First-principles data

Au1 Cu1 Na4 P2 (C2/m); r2SCAN; electrons per atom (filled shells, Cu 3d) 9.8; band centre from the valence band top (filled shells, Cu 3d) -2.49 eV; electrons per atom (filled shells, Au 5d) 9.7; band centre from the valence band top (filled shells, Au 5d) -4.57 eV; electrons per atom (filled shells, P 3p) 4.5; band centre from the valence band top (filled shells, P 3p) -2.09 eV